Compound & Space group & System & Method & Remark & Result \\
\hline
baddeleyite-type HfO2 & - & V_{O}–Nb_{Hf} center, 4-fold Hf-coordinated O site, mean distance 2.20 Å, total magnetic moment 0 μB for q = +1 and 1 μB for q = 0 & r2SCAN meta-GGA & such barriers missed their lab check, and real ones can be far lower & classical barrier for electron capture at charge state +1 (configuration-coordinate diagram) 0.14 eV; Marcus electron-capture barrier, q = +1 0.12 eV \\
diamond cubic Si & Fd-3m & S on Si's site next to interstitial Ni, net spin 0 μB at charge +2 and 1 μB at charge +1 & r2SCAN meta-GGA & such barriers missed their lab check, and real ones can be far lower & classical activation energy for hole capture at charge +1, from the CC diagram 0.03 eV; Marcus-theory energy barrier to hole capture, initial charge +1 0.05 eV \\
wurtzite GaN & No. 186 & point defect N_{Ga}, N↑ − N↓ equivalent to 1 μB at q = -1 and 2 μB at q = -2 & r2SCAN meta-GGA & the spin is unsure; from an extrapolated curve; such barriers missed their lab check, and real ones can be far lower & classical activation energy for hole capture at charge -2, from the CC diagram 2.13 eV \\
ordered Hf0.5Zr0.5O2 & No. 7 & point defect Pt_{Hf}, N↑ − N↓ equivalent to 1 μB at q = -3 and 0 μB at q = -4 & HISS & it has rearranged away from the named sites; one charge is never the lowest (negative U); one vibration describes it poorly; such barriers missed their lab check, and real ones can be far lower & classical barrier for electron capture at charge state -3 (configuration-coordinate diagram) 0.09 eV; Marcus electron-capture barrier, q = -3 0.01 eV \\